{"compound": "decomposition of WOF4* to WOF3* + F* over silicon-terminated tetragonal WSi2(112) with preadsorbed iodine (5.6 atoms/nm²)", "system": "1.24 nm² cell", "method": "harmonic transition-state theory on RPBE//rev-vdW-DF2", "remark": "the layer has a lower arrangement that the search missed; the surface itself rearranges; the layer rearranges into a higher form than its reference, and a lower one may exist; may include a further rebuilding of the surface; may be too fast, as any rise to the separated fragments isn't counted", "log10 of the probability of reaction per impinging gas molecule at 300 °C, provided the layer does not block it": -21.9}
{"compound": "InGaZnO4", "space_group": "P2/m", "system": "Re_Ga defect, Ga and Zn ordered in rows, charge +2, spin 1, about Cs symmetry, nucleus: Ga with 4 O at 1.85 to 1.91 Å, 3.26 Å from the atom with the most spin", "method": "PBEsol on HSE06 geometries", "CQ(⁶⁹Ga) [MHz]": 11.5, "integrated spin magnetization in the atom's Voronoi volume [electrons]": 0.013}
{"compound": "one H atom on free-standing monolayer h-BN with a six-atom hole (one ring)", "system": "where it lands", "method": "HSE06-D3(BJ) on r²SCAN+rVV10 geometries", "net spin magnetisation [μB]": 1, "calculated gap between the highest occupied and lowest unoccupied states at Γ for a sheet supercell of 66 atoms [eV]": 1.91}
{"compound": "amorphous gallium zinc oxide with an atomic Ga:Zn ratio of 2:1", "system": "Ga atom (bonded to 4 O at 1.82 to 1.87 Å), defect-free, quenched sample 7", "method": "LAK on r²SCAN geometries", "remark": "such values missed their lab check; a learned potential made the glass", "gallium-71 quadrupolar coupling C_Q [MHz]": -14.5}